Q: What does hybrid DFT (HSE06) give for the (100) facet of Rb3TiF7 (rubidium titanium fluoride) (P4/mbm) (Rb-terminated, with F beneath, from the bulk band edges)?
A: The CBM depth below vacuum is 2.18 eV.

Q: What does r²SCAN+rVV10 give for the (001) facet of BiAsN (Cm) (Bi-terminated, with As beneath, from the bulk band edges)?
A: The CBM depth below vacuum is 3.57 eV.

Task: estimate the r²SCAN+rVV10 result for the (101) facet of Ag2InAlTe4 (silver indium aluminum telluride) (I-4) (Ag-terminated, with Te beneath, from the bulk band edges).
Answer: CBM depth below vacuum 4.14 eV

Q: What does hybrid DFT (HSE06) give for the (010) facet of Ba8In8O19 (barium indium oxide) (Cm) (terminated by 3 Ba, with 4 O beneath, from the bulk band edges)?
A: The CBM depth below vacuum is 0.42 eV.